Calculated properties

We ran r2SCAN+U on BiCuF5 [C2/c] and found that its field gradient Vzz (Bi) is -3.46 ×10²¹ V/m², its field gradient's asymmetry (Bi) is 0.07, its quadrupole coupling size (Bi) is 35.3 MHz, its highest NQR line (Bi) is 5.88 MHz, its field gradient Vzz (Cu) is -22.5 ×10²¹ V/m² and its field gradient's asymmetry (Cu) is 0.63. When Fe2SrSi2 [No. 70] is calculated with DFT-r2SCAN, the field gradient Vzz (Si) is 5.66 ×10²¹ V/m² and the field gradient's asymmetry (Si) is 0.58. We ran DFT-r2SCAN on Au4Ag [No. 71] and found that its field gradient Vzz (Ag) is 2.58 ×10²¹ V/m² and its field gradient's asymmetry (Ag) is 0.41. We ran DFT-r2SCAN on Be13Sc [No. 226] and found that its field gradient Vzz (Sc) is 0.00 ×10²¹ V/m².